DFT results

Formula & Symmetry & Case & Theory & Remark & Result \\
\hline
ordered Hf$_{0.5}$Ti$_{0.5}$Te$_2$ & Imma & - & WC & - & DOS within ~0.4 eV of E$_F$ 0.440 states/eV per atom \\
Sb$_3$Se$_2$ & C2/m & - & PBEsol & - & DOS within ~0.4 eV of E$_F$ 0.421 states/eV per atom \\
La$_5$Rh$_2$In & Fmmm & substitutional palladium impurity at the rhodium site (Pd$_{Rh}$), site fraction 1/8 & r2SCAN & - & DOS within ~0.4 eV of E$_F$ 0.994 states/eV per atom \\
Sc$_3$Cu$_6$Ga$_5$ & C2/m & - & PBEsol & - & DOS within ~0.4 eV of E$_F$ 0.501 states/eV per atom \\
Ti$_4$Co$_3$ & R$\bar{3}$ & substitutional hafnium impurity at the titanium site (Hf$_{Ti}$) (next to 7 Co and 7 Ti), site fraction 1/16 & BEEF-vdW & - & DOS within ~0.4 eV of E$_F$ 1.179 states/eV per atom; electron spin polarization in an energy window around E$_F$ 16.16 %; net spin magnetisation per cell 6.873 μB; largest local magnetic moment (spin contribution) 0.800 μB \\
Zr$_2$Ta$_2$WC$_5$ & Cm & neutral zirconium vacancy (V$_{Zr}$) (site 2 of 2), 30-atom simulation cell & r2SCAN & - & DOS within ~0.4 eV of E$_F$ 0.237 states/eV per atom \\
Zr$_6$IrSb$_2$ & P31m & neutral zirconium vacancy (V$_{Zr}$) (13-fold site), 27-atom simulation cell & PBEsol & - & DOS within ~0.4 eV of E$_F$ 0.921 states/eV per atom \\
VMoPt$_{14}$ & P4/mmm & neutral platinum vacancy (Vac$_{Pt}$) (site 4 of 5), 32-atom simulation cell & TASK & - & DOS within ~0.4 eV of E$_F$ 0.918 states/eV per atom; electron spin polarization in an energy window around E$_F$ 19.49 %; net spin magnetisation per cell 2.253 μB; largest local magnetic moment (spin contribution) 1.823 μB \\
1T-TiTe$_2$ & P$\bar{3}$m1 & - & r2SCAN+rVV10 & - & DOS within ~0.4 eV of E$_F$ 0.475 states/eV per atom \\
Sc$_3$In$_2$Al & P4/mmm & - & rVV10 & - & DOS within ~0.4 eV of E$_F$ 0.849 states/eV per atom \\
Y2Sc12Se15S & P-4m2 & - & r2SCAN & - & DOS within ~0.4 eV of E$_F$ 0.434 states/eV per atom \\
La3Y2ScTe6 & P-1 & - & HSE06 & - & DOS within ~0.4 eV of E$_F$ 0.519 states/eV per atom \\
Sc3RhGa2 & P4/mmm & neutral Sc-on-Ga antisite, 24-atom cell & HSE06 & - & DOS within ~0.4 eV of E$_F$ 0.554 states/eV per atom \\
RhZnSn & F$\bar{4}$3m & substitutional aluminum impurity at the zinc site (Al$_{Zn}$), site fraction 1/8 & r2SCAN+rVV10 & - & DOS within ~0.4 eV of E$_F$ 0.435 states/eV per atom \\
La$_4$As$_2$SbBi & P2/m & neutral lanthanum vacancy (V$_{La}$) (next to 3 As, 1 Bi and 2 Sb), 32-atom simulation cell & r2SCAN & - & DOS within ~0.4 eV of E$_F$ 0.197 states/eV per atom \\
HfZrCN & P4mm & - & r2SCAN+SOC & - & DOS within ~0.4 eV of E$_F$ 0.228 states/eV per atom \\
Nb$_{10}$Si$_7$ & P$\bar{3}$1m & substitutional zinc impurity at the silicon site (Zn$_{Si}$) (6-fold site), site fraction 1/14 & r2SCAN & - & DOS within ~0.4 eV of E$_F$ 0.470 states/eV per atom \\
Co$_2$AgCu & Cm & neutral cobalt-on-copper antisite defect (Co$_{Cu}$), 36-atom simulation cell & r2SCAN & - & DOS within ~0.4 eV of E$_F$ 0.604 states/eV per atom; electron spin polarization in an energy window around E$_F$ -57.76 %; net spin magnetisation per cell 35.04 μB; largest local magnetic moment (spin contribution) 1.995 μB \\
CaZrIr$_2$ & P4/mmm & neutral zirconium-on-iridium antisite defect (Zr$_{Ir}$), 32-atom simulation cell & HISS & - & DOS within ~0.4 eV of E$_F$ 0.301 states/eV per atom \\
Ru2RhAl3 & P-3m1 & neutral Rh vacancy, 36-atom cell & HSE06 & - & DOS within ~0.4 eV of E$_F$ 0.281 states/eV per atom \\
Ti5Ga11 & P4mm & Cd substituting for Ga (site 7 of 7), 4.55% Cd & r2SCAN+SOC & - & DOS within ~0.4 eV of E$_F$ 0.377 states/eV per atom \\
CuO & P4$_2$/mmc & substitutional tin impurity at the copper site (Sn$_{Cu}$), site fraction 1/16 & r2SCAN & - & DOS within ~0.4 eV of E$_F$ 0.569 states/eV per atom \\
TiMnRuAl & F$\bar{4}$3m & substitutional cobalt impurity at the manganese site (Co$_{Mn}$), site fraction 1/8 & r2SCAN & doubtful & DOS within ~0.4 eV of E$_F$ 0.675 states/eV per atom; electron spin polarization in an energy window around E$_F$ -44.33 %; net spin magnetisation per cell 16.41 μB; largest local magnetic moment (spin contribution) 3.340 μB \\
Ta2CrFe & Fm-3m & Cu substituting for Fe, 1 in 8 & LDA & - & DOS within ~0.4 eV of E$_F$ 0.695 states/eV per atom \\
MnCo$_3$Ga$_2$ & P$\bar{3}$m1 & neutral cobalt-on-gallium antisite defect (Co$_{Ga}$) (site 1 of 3), 36-atom simulation cell & PBEsol & - & DOS within ~0.4 eV of E$_F$ 0.740 states/eV per atom; electron spin polarization in an energy window around E$_F$ 15.25 %; net spin magnetisation per cell 30.98 μB; largest local magnetic moment (spin contribution) 2.781 μB \\
Ir$_2$AuZn$_3$ & Cmmm & neutral iridium vacancy (V$_{Ir}$), 24-atom simulation cell & PBEsol & - & DOS within ~0.4 eV of E$_F$ 0.310 states/eV per atom \\
SrAu$_{11}$Cu & P$\bar{1}$ & neutral gold vacancy (V$_{Au}$) (next to 10 Au), 26-atom simulation cell & r2SCAN+D3(BJ)-ATM & - & DOS within ~0.4 eV of E$_F$ 0.255 states/eV per atom \\
Ag$_2$AuVS$_4$ & I$\bar{4}$2m & - & PBEsol & - & DOS within ~0.4 eV of E$_F$ 0.274 states/eV per atom \\
AuCu$_{14}$Zn & Amm2 & neutral nitrogen interstitial defect (N$_{i}$), 48-atom simulation cell & r2SCAN & - & DOS within ~0.4 eV of E$_F$ 0.281 states/eV per atom \\
AgTlVF$_6$ & F$\bar{4}$3m & - & LDA & - & DOS within ~0.4 eV of E$_F$ 0.467 states/eV per atom; electron spin polarization in an energy window around E$_F$ 99.59 %; largest local magnetic moment (spin contribution) 1.020 μB \\
Pt$_6$AgSn & P4/mmm & substitutional lithium impurity at the silver site (Li$_{Ag}$), site fraction 1/4 & r2SCAN+SOC & - & DOS within ~0.4 eV of E$_F$ 0.774 states/eV per atom \\
HfRu$_2$Ge & Fm$\bar{3}$m & substitutional lead impurity at the germanium site (Pb$_{Ge}$), site fraction 1/8 & r2SCAN & - & DOS within ~0.4 eV of E$_F$ 0.197 states/eV per atom \\